Within r2SCAN+rVV10, tetragonal O2SnZr2 (I4/mmm) is found to have a mass density of 6.99 g/cm³, an energy above the lowest-energy combination of other phases of 131 meV per atom, an atomisation energy per atom of 6.63 eV/atom and a density of states at the Fermi energy of 0.43 per eV per atom.
Er3PdSn3 (C2/m) was studied in DFT (r2SCAN), where its mass density equals 9.33 g/cm³, its energy above the lowest-energy combination of other phases equals 17 meV per atom and its density of states at the Fermi energy equals 0.42 per eV per atom.
Within DFT (r2SCAN), monoclinic Ga3Ni7 (C2/m) is found to have a mass density of 9.16 g/cm³, an energy above the lowest-energy combination of other phases of 12 meV per atom, an atomisation energy per atom of 4.41 eV/atom and a density of states at the Fermi energy of 0.49 per eV per atom.
Within r2SCAN+rVV10, tetragonal CaLi4Mg8 (I4/mmm) is found to have a mass density of 1.48 g/cm³, an energy above the lowest-energy combination of other phases of 30 meV per atom, an atomisation energy per atom of 1.83 eV/atom and a density of states at the Fermi energy of 0.41 per eV per atom.
cubic ordered W0.5Mo0.5 (Fd-3m) was studied in MS2, where its mass density equals 14.94 g/cm³ and its density of states at the Fermi energy equals 0.52 per eV per atom.
Within DFT (r2SCAN), cubic Hf3NTl (Pm-3m) is found to have a mass density of 14.13 g/cm³, an atomisation energy per atom of 5.84 eV/atom and a density of states at the Fermi energy of 0.724 per eV per atom.
Co8Al16O (F-43m) (no spin) was studied in DFT (r2SCAN), where its mass density equals 4.70 g/cm³, its atomisation energy per atom equals 4.27 eV/atom and its density of states at the Fermi energy equals 0.299 per eV per atom.
Measurements on BaSi2O5 (Pnma) find a density of 3.73 g/cm³ (given as specific gravity). Within DFT (r2SCAN), orthorhombic barium disilicate (Pnma) is found to have a mass density of 3.76 g/cm³ and an atomisation energy per atom of 6.37 eV/atom.
Within DFT (r2SCAN), tetragonal Al4HfMo2 (I4/mmm) is found to have a mass density of 6.99 g/cm³, an energy above the lowest-energy combination of other phases of 45 meV per atom, an atomisation energy per atom of 4.93 eV/atom and a density of states at the Fermi energy of 0.43 per eV per atom.
orthorhombic distrontium germanide was studied in DFT (r2SCAN), where its mass density equals 4.08 g/cm³, its energy above the lowest-energy combination of other phases equals -59 meV per atom and its atomisation energy per atom equals 3.14 eV/atom.
Within r2SCAN+rVV10, K3GaSe3 (P21/c) is found to have a mass density of 3.32 g/cm³, an energy above the lowest-energy combination of other phases of -18 meV per atom and an atomisation energy per atom of 3.25 eV/atom.
trigonal Ba2SnTe3 (P-3m1) was studied in r2SCAN+rVV10, where its mass density equals 5.45 g/cm³, its energy above the lowest-energy combination of other phases equals 55 meV per atom and its atomisation energy per atom equals 4.02 eV/atom.
Within DFT (r2SCAN), Cd2Ga2O5 (R3m) is found to have a mass density of 6.53 g/cm³, an energy above the lowest-energy combination of other phases of 175 meV per atom and an atomisation energy per atom of 3.97 eV/atom.
ZnRu2O6 (P321) was studied in DFT (r2SCAN), where its mass density equals 6.58 g/cm³, its energy above the lowest-energy combination of other phases equals 45 meV per atom, its atomisation energy per atom equals 4.61 eV/atom and its density of states at the Fermi energy equals 0.10 per eV per atom.
hexagonal thallium magnesium trifluoride (P63/mmc) was studied in DFT (r2SCAN), where its mass density equals 6.75 g/cm³, its energy above the lowest-energy combination of other phases equals 1 meV per atom and its atomisation energy per atom equals 4.35 eV/atom.
Experiment gives Pt3U (DO19 type, P63/mmc) a density of 19.43 g/cm³ (X-ray density, X-ray diffraction). Within DFT (r2SCAN), cubic Pt3U (Pm-3m) is found to have a mass density of 19.10 g/cm³, an energy above the lowest-energy combination of other phases of 11 meV per atom, an atomisation energy per atom of 6.50 eV/atom and a density of states at the Fermi energy of 1.03 per eV per atom.
Fe4CoGe2 (R-3m) was studied in DFT (r2SCAN), where its mass density equals 8.36 g/cm³, its energy above the lowest-energy combination of other phases equals 100 meV per atom, its atomisation energy per atom equals 4.46 eV/atom and its density of states at the Fermi energy equals 0.53 per eV per atom.
monoclinic MoO6Si2 (C2/c) was studied in r2SCAN+U, where its mass density equals 3.73 g/cm³ and its energy above the lowest-energy combination of other phases equals 85 meV per atom.
trigonal As4Ba3Pt2Zn2 (P-3m1) was studied in DFT (r2SCAN), where its mass density equals 7.38 g/cm³, its energy above the lowest-energy combination of other phases equals 34 meV per atom, its atomisation energy per atom equals 3.88 eV/atom and its density of states at the Fermi energy equals 0.46 per eV per atom.
Within DFT (r2SCAN), hexagonal chromium dinitride (P63/mmc) is found to have a mass density of 5.69 g/cm³, an energy above the lowest-energy combination of other phases of 235 meV per atom and an atomisation energy per atom of 4.70 eV/atom.
orthorhombic ordered HgSe0.75S0.25 (Pmn21) was studied in r2SCAN+rVV10, where its mass density equals 7.91 g/cm³, its energy above the lowest-energy combination of other phases equals 34 meV per atom, its atomisation energy per atom equals 1.99 eV/atom and its density of states at the Fermi energy equals 0.01 per eV per atom.
tetragonal Ba2CuO4Sc (P4/mmm) was studied in r2SCAN+U, where its mass density equals 5.46 g/cm³ and its energy above the lowest-energy combination of other phases equals -38 meV per atom.
In the lab, SrSnO3 (Pnma) shows a density of 6.56 g/cm³ (orthorhombic, powder, X-ray density). orthorhombic strontium tin oxide (Pnma) was studied in r2SCAN+rVV10, where its mass density equals 6.43 g/cm³, its energy above the lowest-energy combination of other phases equals -53 meV per atom and its atomisation energy per atom equals 5.36 eV/atom.
Within DFT (r2SCAN), Sc2TiN3 (P-3m1) is found to have a mass density of 4.68 g/cm³, an energy above the lowest-energy combination of other phases of 1 meV per atom, an atomisation energy per atom of 6.62 eV/atom and a density of states at the Fermi energy of 0.22 per eV per atom.
Experimentally, MgB4 (Pnma) has a density of 2.495 g/cm³ (pycnometry). Within r2SCAN+rVV10, orthorhombic magnesium tetraboride (Pnma) is found to have a mass density of 2.53 g/cm³, an energy above the lowest-energy combination of other phases of -3 meV per atom and an atomisation energy per atom of 5.58 eV/atom.
Within DFT (r2SCAN), cubic MoTa7 (Im-3m) is found to have a mass density of 16.02 g/cm³, an energy above the lowest-energy combination of other phases of 37 meV per atom, an atomisation energy per atom of 7.70 eV/atom and a density of states at the Fermi energy of 1.14 per eV per atom.
Within DFT (r2SCAN), cubic Cu3Sc (Pm-3m) is found to have a mass density of 6.83 g/cm³, an energy above the lowest-energy combination of other phases of 207 meV per atom and a density of states at the Fermi energy of 0.61 per eV per atom.
In the lab, YVO4 (I41/amd) shows a density of 4.22 g/cm³ (298 K). orthorhombic yttrium vanadate (Cmcm) was studied in DFT (r2SCAN), where its mass density equals 3.78 g/cm³, its energy above the lowest-energy combination of other phases equals 97 meV per atom and its atomisation energy per atom equals 6.56 eV/atom.
Within r2SCAN+rVV10, orthorhombic Ag2GeSe4Sr (I222) is found to have a mass density of 5.72 g/cm³, an energy above the lowest-energy combination of other phases of -7 meV per atom and an atomisation energy per atom of 3.68 eV/atom.
orthorhombic Ca2P2Zn (Cmc21) was studied in DFT (r2SCAN), where its mass density equals 3.14 g/cm³, its energy above the lowest-energy combination of other phases equals -65 meV per atom and its atomisation energy per atom equals 3.64 eV/atom.
GeTe2 (I-42d) was studied in r2SCAN+rVV10, where its mass density equals 5.34 g/cm³, its energy above the lowest-energy combination of other phases equals 24 meV per atom and its atomisation energy per atom equals 3.02 eV/atom.
Within DFT (r2SCAN), cubic Ru3Ta (Pm-3m) is found to have a mass density of 13.85 g/cm³, an energy above the lowest-energy combination of other phases of 65 meV per atom, an atomisation energy per atom of 6.91 eV/atom and a density of states at the Fermi energy of 1.02 per eV per atom.